compound & symmetry & system & method & result \\
\hline
AgHS & Aem2, orthorhombic & -1.5% biaxial strain in the (100) plane & HSE06+D3 & lowest optical phonon frequency at Γ (imaginary shown as negative) 51.43 cm-1 \\
BaLaCoO4 & I4mm, tetragonal & - & MACE-MPA-0 (machine-learned potential) & lowest optical phonon frequency at Γ (imaginary shown as negative) 62.23 cm-1 \\
B20 NiSi & - & -1.2% uniaxial strain along [111] & DFT-r2SCAN & lowest optical phonon frequency at Γ (imaginary shown as negative) 120.8 cm-1 \\
Cd2Zn3S2Te3 & R3m & at 1.5 GPa & DFT-r2SCAN & lowest optical phonon frequency at Γ (imaginary shown as negative) 23.63 cm-1 \\
KCuGaBO4 & I-4, tetragonal & - & DFT-r2SCAN & lowest optical phonon frequency at Γ (imaginary shown as negative) 63.04 cm-1 \\
CoGe2 & Pnnm, orthorhombic & on the lattice of IrGe2 & DFT-HSE06 & lowest optical phonon frequency at Γ (imaginary shown as negative) 40.36 cm-1 \\
D022 TaPd3 & I4/mmm, tetragonal & +1.5% biaxial strain in the (001) plane & DFT-HSE06 & lowest optical phonon frequency at Γ (imaginary shown as negative) 112.4 cm-1 \\
LaCu4In & F-43m, cubic & -1% biaxial strain in the (001) plane & DFT-PBEsol & lowest optical phonon frequency at Γ (imaginary shown as negative) 103.6 cm-1 \\
EuC2 & I4/mmm, tetragonal & - & DFT-HSE06 & lowest optical phonon frequency at Γ (imaginary shown as negative) 182.6 cm-1 \\
WNi2 & Immm, orthorhombic & - & PET-OMat-S (machine-learned potential) & lowest optical phonon frequency at Γ (imaginary shown as negative) 144.6 cm-1 \\
LiSr2AuO4 & P4/mmm, tetragonal & - & DFT-PBEsol & lowest optical phonon frequency at Γ (imaginary shown as negative) 100.5 cm-1; relative permittivity ε_r (electronic contribution, averaged over directions) 4.426; Tr(κ_L)/3 at 300 K 5.327 W/(m·K); phonon thermal conductivity κ_ph in the plane normal to c at 300 K 5.218 W/(m·K); lattice contribution to the c-axis thermal conductivity at 300 K 5.546 W/(m·K); mean phonon thermal conductivity κ_ph at 300 K, excluding phonon-isotope scattering 5.368 W/(m·K) \\
Pt2Ge2TeS & P21 & - & DFT-PBEsol & lowest optical phonon frequency at Γ (imaginary shown as negative) 89.40 cm-1 \\
YScGa2 & Amm2, orthorhombic & - & SevenNet-0 (machine-learned potential) & lowest optical phonon frequency at Γ (imaginary shown as negative) 87.19 cm-1 \\
Sc2VZnN & P4/mmm & - & PET-OMat-S (machine-learned potential) & lowest optical phonon frequency at Γ (imaginary shown as negative) 113.6 cm-1 \\
FrLiCdTeSe & C222_1, orthorhombic & - & PET-MAD-S 1.6+D3(BJ) (machine-learned potential) & lowest optical phonon frequency at Γ (imaginary shown as negative) 34.72 cm-1 \\
ordered Hg0.5Zn0.5S0.25Te0.5Se0.25 & Pm, monoclinic & - & DFT-PBEsol & lowest optical phonon frequency at Γ (imaginary shown as negative) 18.55 cm-1 \\
Ti5Ga & Cmmm, orthorhombic & - & DFT-PBEsol & lowest optical phonon frequency at Γ (imaginary shown as negative) 153.6 cm-1 \\
CuNO3 & R-3c, rhombohedral & - & DFT-r2SCAN & lowest optical phonon frequency at Γ (imaginary shown as negative) 108.2 cm-1; Tr(κ_L)/3 at 300 K 1.492 W/(m·K); phonon thermal conductivity κ_ph in the plane normal to c at 300 K 1.519 W/(m·K); lattice contribution to the c-axis thermal conductivity at 300 K 1.437 W/(m·K); mean phonon thermal conductivity κ_ph at 300 K, excluding phonon-isotope scattering 1.499 W/(m·K) \\
Ge6SSe4Te & P3m1, trigonal & - & PET-OMat-S (machine-learned potential) & lowest optical phonon frequency at Γ (imaginary shown as negative) 30.56 cm-1; Tr(κ_L)/3 at 300 K 1.558 W/(m·K); phonon thermal conductivity κ_ph in the plane normal to c at 300 K 1.887 W/(m·K); lattice contribution to the c-axis thermal conductivity at 300 K 0.900 W/(m·K); mean phonon thermal conductivity κ_ph at 300 K, excluding phonon-isotope scattering 1.574 W/(m·K) \\
SrCa2Te3 & P-3m1, trigonal & - & PET-OMat-S+D3(BJ) (machine-learned potential) & lowest optical phonon frequency at Γ (imaginary shown as negative) 70.47 cm-1; Tr(κ_L)/3 at 300 K 6.468 W/(m·K); phonon thermal conductivity κ_ph in the plane normal to c at 300 K 6.440 W/(m·K); lattice contribution to the c-axis thermal conductivity at 300 K 6.524 W/(m·K); mean phonon thermal conductivity κ_ph at 300 K, excluding phonon-isotope scattering 6.681 W/(m·K) \\
RhPtNiAl3 & P3m1, trigonal & - & MACE-MPA-0 (machine-learned potential) & lowest optical phonon frequency at Γ (imaginary shown as negative) 90.28 cm-1 \\
Rh3Pt3Au2Zn4 & I4/mmm, tetragonal & -1.6% uniaxial strain along [001] & DFT-PBEsol & lowest optical phonon frequency at Γ (imaginary shown as negative) 71.41 cm-1 \\
AsS2 & C2/m, monoclinic & - & PBEsol+D3(BJ) & lowest optical phonon frequency at Γ (imaginary shown as negative) -28.67 cm-1 \\
Ca2GaNbO6 & I4/m, tetragonal & - & DFT-r2SCAN & lowest optical phonon frequency at Γ (imaginary shown as negative) -127.1 cm-1 \\